{"formula": "o-phase Hf0.5Zr0.5O2(100) on an amorphous SiO2 layer", "case": "added F atom (bonded to 1 Hf at 2.12 Å and 1 Zr at 2.13 Å with an angle of 123°; 0.7 Å into the orthorhombic Hf0.5Zr0.5O2 from the interface) at an O vacancy with added F (charge 0; spin moment 1 μB; 0.7 Å into the orthorhombic Hf0.5Zr0.5O2 from the interface) in a stack", "xc": "HSE06 ΔSCF", "remark": "atoms' shifts narrowly missed their lab check; one small model of the interface; the alloy is an ordered stand-in; the mean of any spin-split line", "core-level F 1s binding energy (from the valence band maximum of orthorhombic Hf0.5Zr0.5O2, calibrated to one measured line) [eV]": 682.10}
{"formula": "amorphous In3GaZn2O8 capped with amorphous Al2O3", "case": "added F atom (bonded to 1 Al at 1.73 Å; 0.3 Å into the amorphous Al2O3 from the interface) at an O vacancy with added H and F (charge +2; 1.5 Å into the amorphous Al2O3 from the interface) in a stack", "xc": "HSE06 ΔSCF", "remark": "atoms' shifts narrowly missed their lab check; one small model of the interface; includes a wider rearrangement of the stack", "core-level F 1s binding energy (on a scale that puts the mean O 1s line of the amorphous Al2O3 at 531 eV, calibrated to one measured line of each element) [eV]": 685.54}
{"formula": "HfO2(-111) (monoclinic, fluorinated, F coverage 18.3 nm⁻²)", "case": "surface F atom (bonded to Hf; 0.5 Å below the adsorbate-free surface's top heavy atom) beside intact adsorbed SiH2(NHtBu)2, coverage 0.76 per nm²", "xc": "HSE06 ΔSCF on r2SCAN+rVV10 geometries", "remark": "its lab check passed, but had no case like this; the surface is metastable, as it has a lower form; a bond of the surface opens", "core-level F 1s binding energy (from the vacuum level of the adsorbate-free surface, calibrated to one measured line) [eV]": 691.16}
{"formula": "bare (111)-oriented platinum surface", "case": "F atom (bonded to C; one of 6 alike) of intact adsorbed hexafluoroacetylacetone (enol), coverage 0.94 per nm²", "xc": "PBEsol ΔSCF on r2SCAN+rVV10 geometries", "remark": "its lab check passed, but had no case like this", "core-level F 1s binding energy (from the Fermi level, calibrated to one measured line) [eV]": 686.75}
{"formula": "Si(100)(2×1) with 0.5 ML OH and 0.5 ML H paired on each dimer, with OH confined to one side of the row", "case": "F atom (bonded to Si of the surface; one of 2 alike) of reacted SF4 (split into F2S (with no bond to the surface) and 2 × F (on Si)), coverage 0.85 per nm²", "xc": "PBEsol ΔSCF on r2SCAN+rVV10 geometries", "remark": "its lab check passed, but had no case like this; the surface is metastable, as it has a lower form; other products may be lower", "core-level F 1s binding energy (from the vacuum level of the adsorbate-free surface, calibrated to one measured line) [eV]": 690.28}
{"formula": "OH-terminated α-Al2O3(1-102) with terminal and bridging OH densities of 4.1 and 4.1 nm⁻², respectively", "case": "F atom (bonded to Al of the surface; accepting 2 H bonds from O) of reacted HF (split into F (on Al) and H (on O)), coverage 0.82 per nm²", "xc": "HSE06 ΔSCF on r2SCAN+rVV10 geometries", "remark": "its lab check passed, but had no case like this; other products may be lower", "core-level F 1s binding energy (from the vacuum level of the adsorbate-free surface, calibrated to one measured line) [eV]": 689.78}
{"formula": "clean, distorted cubic TaN(100) surface", "case": "F atom (bonded to C; F-C 1.35 Å; one of 2 alike) of intact adsorbed hexafluorobutadiene, coverage 0.65 per nm²", "xc": "r2SCAN ΔSCF on r2SCAN+rVV10 geometries", "remark": "its lab check passed, but had no case like this; the thin slab distorts; the surface is metastable, as it has a lower form; the slab is probably too thin, so it may be 0.4 eV off; at best metastable, as a reacted form is lower", "core-level F 1s binding energy (from the Fermi level, calibrated to one measured line) [eV]": 687.30}
{"formula": "hydroxylated anatase TiO2(001), with 4.7 terminal OH per nm²", "case": "F atom (bonded to Ti of the surface) of intact adsorbed ClF3, coverage 0.78 per nm²", "xc": "HSE06 ΔSCF on r2SCAN+rVV10 geometries", "remark": "its lab check passed, but had no case like this; the real surface's full reconstruction is left out; partly dissociated, with a bond stretched by over 18%", "core-level F 1s binding energy (from the vacuum level of the adsorbate-free surface, calibrated to one measured line) [eV]": 689.77}
{"formula": "pristine MgO(100)", "case": "F atom (bonded to C, and to Mg of the surface; F-C 1.52 Å, F-surface Mg 2.08 Å) of intact adsorbed hexafluorobutadiene, coverage 0.71 per nm²", "xc": "HSE06 ΔSCF on r2SCAN+rVV10 geometries", "remark": "its lab check passed, but had no case like this; at best metastable, as a reacted form is lower", "core-level F 1s binding energy (from the vacuum level of the adsorbate-free surface, calibrated to one measured line) [eV]": 690.11}
{"formula": "fluorinated (111) face of bixbyite-structured In2O3 carrying 3.4 bridging fluorine atoms per square nanometer", "case": "F atom (in C5HF6O2; bonded to C; one of 6 alike) of reacted hexafluoroacetylacetone (enol) (split into C5HF6O2 (on In) and H (on O)), coverage 0.56 per nm²", "xc": "r2SCAN ΔSCF on r2SCAN+rVV10 geometries", "remark": "its lab check passed, but had no case like this; other products may be lower", "core-level F 1s binding energy (from the vacuum level of the adsorbate-free surface, calibrated to one measured line) [eV]": 693.61}
{"formula": "amorphous Al2O3 film on a β-Ga2O3(-201) substrate", "case": "added F atom (bonded to 3 Al at 1.77 to 1.95 Å; 0.5 Å into the amorphous Al2O3 from the interface) at an O vacancy with added 2 F (charge 0; 0.9 Å into the amorphous Al2O3 from the interface) in a stack", "xc": "r2SCAN ΔSCF on HSE06 geometries", "remark": "atoms' shifts narrowly missed their lab check; one small model of the interface; the glass has partly ordered", "core-level F 1s binding energy (from the valence band maximum of β-Ga2O3, calibrated to one measured line) [eV]": 684.74}
{"formula": "amorphous SiO2 with 4.1 F atoms/nm²", "case": "surface F atom (bonded to Si, and to Zr of the adsorbate; 0.5 Å below the adsorbate-free surface's top heavy atom) beside intact adsorbed ZrCl4, coverage 0.69 per nm²", "xc": "r2SCAN ΔSCF on r2SCAN+rVV10 geometries", "remark": "its lab check passed, but had no case like this; one small patch, and a learned potential made the glass; the surface is metastable, as it has a lower form", "core-level F 1s binding energy (from the vacuum level of the adsorbate-free surface, calibrated to one measured line) [eV]": 693.85}
{"formula": "AlN(0001), with three F for every four top Al atoms", "case": "surface F atom (bonded to Al; 0.1 Å below the adsorbate-free surface's top heavy atom; F-Al 1.66 Å; one of 3 alike) beside intact adsorbed SiH4, coverage 1.00 per nm²", "xc": "HSE06 ΔSCF on r2SCAN+rVV10 geometries", "remark": "its lab check passed, but had no case like this; the slab has an unscreened polarization field; the slab's own field lowers the top's lines by roughly 0.55 eV against the substrate's; a bond of the surface opens", "core-level F 1s binding energy (from the vacuum level of the adsorbate-free surface, calibrated to one measured line) [eV]": 690.24}
{"formula": "pristine InP(110)", "case": "F atom (bonded to In of the surface; one of 2 alike) of reacted SF6 (split into F3S (with no bond to the surface), 2 × F (on In) and F (on P)), coverage 0.68 per nm²", "xc": "HSE06 ΔSCF on r2SCAN+rVV10 geometries", "remark": "its lab check passed, but had no case like this; other products may be lower", "core-level F 1s binding energy (from the vacuum level of the adsorbate-free surface, calibrated to one measured line) [eV]": 688.83}
{"formula": "orthorhombic Hf0.5Zr0.5O2 between TiN(111) electrodes with 5.6 more O per nm²", "case": "added F atom (bonded to 1 Ti at 2.12 Å and 2 Zr at 2.14 to 2.25 Å; 2.1 Å into the orthorhombic Hf0.5Zr0.5O2 from the electrode's outer plane that the polarization points away from) at interstitial F (2.1 Å into the orthorhombic Hf0.5Zr0.5O2 from the electrode's outer plane that the polarization points away from) in a stack", "xc": "r2SCAN ΔSCF", "remark": "atoms' shifts narrowly missed their lab check; one small model of the interface; the oxide has a head-to-head domain wall; the oxide's binding energies are probably too high", "core-level F 1s binding energy (from the Fermi level, calibrated to one measured line) [eV]": 685.95}
{"formula": "clean (010)-oriented NiSi surface (Pnma convention, b shorter than a and c)", "case": "F atom (in F4Ta; bonded to Ta, and to Si of the surface) of reacted TaF5 (split into F4Ta (on Si) and F (on Si)), coverage 0.89 per nm²", "xc": "PBEsol ΔSCF on r2SCAN+rVV10 geometries", "remark": "its lab check passed, but had no case like this; the thin slab distorts; the surface is metastable, as it has a lower form; other products may be lower", "core-level F 1s binding energy (from the Fermi level, calibrated to one measured line) [eV]": 686.34}
{"formula": "slab of GaN with SiO2-covered polar faces", "case": "added F atom (bonded to 2 Ga at 2.08 to 2.13 Å with an angle of 114°; 1.4 Å into the GaN from the interface at the Ga face (0001) of GaN) at an N vacancy with added F (charge +2; 1.4 Å into the GaN from the interface at the Ga face (0001) of GaN) in a stack", "xc": "r2SCAN ΔSCF on HSE06 geometries", "remark": "atoms' shifts narrowly missed their lab check; one small model of the interface", "core-level F 1s binding energy (from the valence band maximum of GaN, calibrated to one measured line) [eV]": 685.47}
{"formula": "bare (-111) surface of monoclinic ZrO2", "case": "F atom (bonded to Si; F-Si 1.63 Å) of intact adsorbed SiF4, coverage 0.75 per nm²", "xc": "HSE06 ΔSCF on r2SCAN+rVV10 geometries", "remark": "its lab check passed, but had no case like this; at best metastable, as a reacted form is lower", "core-level F 1s binding energy (from the vacuum level of the adsorbate-free surface, calibrated to one measured line) [eV]": 690.45}
{"formula": "pristine TiN(100)", "case": "F atom (bonded to Ti of the surface) of reacted CF (split into C (on N and Ti) and F (on Ti)), coverage 0.86 per nm²", "xc": "r2SCAN ΔSCF on r2SCAN+rVV10 geometries", "remark": "its lab check passed, but had no case like this; other products may be lower", "core-level F 1s binding energy (from the Fermi level, calibrated to one measured line) [eV]": 683.98}